Within r2SCAN+rVV10, the (001) surface of Hg4SiSe6 in C222 is found to have an ionization energy of 5.69 eV.

the hexagonal GaSi4As(11-20) surface in P6_3mc was studied in r2SCAN+rVV10, where its ionization energy equals 5.20 eV.

the orthorhombic VReN4H4(100) surface in Pmma was studied in r2SCAN+rVV10, where its ionization energy equals 2.63 eV.

the orthorhombic SeCl2(001) surface in P2_12_12_1 was studied in r2SCAN+D4, where its ionization energy equals 6.16 eV.

In experiments on SiO2 (amorphous), the ionisation energy is 9.4 eV. Within r2SCAN, the (101) surface of keatite (SiO2) in P43212 is found to have an ionization energy of 6.96 eV.

the monoclinic NiSiO3(110) surface in C2/c was studied in r2SCAN+U, where its ionization energy equals 7.29 eV.

Within r2SCAN, the tetragonal CdBeSe2(102) surface in I-42d is found to have an ionization energy of 6.12 eV.

Within r2SCAN, the (311) surface of ZrSn2O6 in Pbcn is found to have an ionization energy of 6.96 eV.

the trigonal CsNi2CoO6(0001) surface in P-31m (no spin) was studied in r2SCAN+U, where its ionization energy equals 3.36 eV.

Within r2SCAN, the (102) surface of CuAlSi2As4 in I-42m is found to have an ionization energy of 4.99 eV.

the cubic Cd3Si6As8(110) surface in P4_332 was studied in r2SCAN+rVV10, where its ionization energy equals 4.95 eV.

Within r2SCAN+rVV10, the trigonal Ge2Te3(0001) surface in P-31m is found to have an ionization energy of 5.56 eV.

Within r2SCAN, the orthorhombic Bi2MoO6(110) surface in Pca2_1 is found to have an ionization energy of 6.30 eV.

Within r2SCAN+rVV10, the rhombohedral TlSbTe2(10-14) surface in R-3m is found to have an ionization energy of 4.56 eV.

Within r2SCAN, the orthorhombic GdYH2O2(110) surface in Pmc2_1 is found to have an ionization energy of 5.62 eV.

Within r2SCAN, the trigonal Cu2AgSi3P3S3(10-10) surface in P31m is found to have an ionization energy of 5.16 eV.

the orthorhombic CsPrGaPS2(010) surface in Cmcm was studied in r2SCAN+rVV10 (remark: 4f levels left out), where its ionization energy equals 2.55 eV.

the trigonal AgScSe2(10-12) surface in P-3m1 was studied in r2SCAN, where its ionization energy equals 5.72 eV.

Within r2SCAN+rVV10, the orthorhombic Sr4Sb2Se(111) surface in Pbam is found to have an ionization energy of 2.87 eV.

Within r2SCAN, the orthorhombic InAl3P4(010) surface in Pmn2_1 is found to have an ionization energy of 5.75 eV.

Within r2SCAN, the orthorhombic CdGaAlSiAs4(120) surface in P222_1 is found to have an ionization energy of 5.28 eV.

the π-TmBO3(010) surface was studied in r2SCAN (remark: 4f levels left out), where its ionization energy equals 6.52 eV.

Within r2SCAN, the (11-1) surface of CrNbO4 in P2/c is found to have an ionization energy of 6.29 eV.

the trigonal GaAlAs2(11-20) surface in P3m1 was studied in r2SCAN+rVV10, where its ionization energy equals 5.43 eV.

The (010) surface of Be3MoN4 in Pmn21 was studied in r2SCAN, where its ionization energy equals 6.23 eV.

Within r2SCAN+rVV10, the trigonal InZrS3(0001) surface in P-31m is found to have an ionization energy of 5.14 eV.

the orthorhombic BaBi4Sn4O15(011) surface in Cmc2_1 was studied in r2SCAN, where its ionization energy equals 6.24 eV.

Within r2SCAN, the rhombohedral Co4Ge3Sb6Se3(10-11) surface in R-3 (no spin) is found to have an ionization energy of 5.17 eV.

Within r2SCAN+rVV10, the orthorhombic NiPSe(100) surface in Pbcn (no spin) is found to have an ionization energy of 5.40 eV.

Within r2SCAN, the tetragonal Ca6CBi2(110) surface in P4/mmm is found to have an ionization energy of 2.21 eV.

the monoclinic PbBi2Te4(100) surface in C2/c was studied in r2SCAN+rVV10, where its ionization energy equals 4.82 eV.

the rhombohedral Sc2Al4WO12(11-20) surface in R-3 was studied in r2SCAN, where its ionization energy equals 7.11 eV.